Simulation summary

SCAN+rVV10 gives Ag2SiSn (P4/mmm) a density of states within about 0.2 eV of the Fermi energy of 0.327 states/eV per atom.
optB86b-vdW gives the cesium rubidium indium bromide CsRbIn2Br6 (#8) (remark: doubtful: it includes the strain energy of another functional's geometry) an E_f of -1.44 eV atom⁻¹.